- the Σ51 (117)[1-10] symmetric tilt grain boundary in rock-salt TiN: r²SCAN shortest N-N distance 2.81 Å, shortest N-Ti distance 1.86 Å, shortest Ti-Ti distance 2.84 Å
- (20-23) twin boundary of TaN with the WC structure: r²SCAN (remark: a lower structure may exist) shortest N-N distance 2.59 Å, shortest N-Ta distance 1.97 Å, shortest Ta-Ta distance 2.82 Å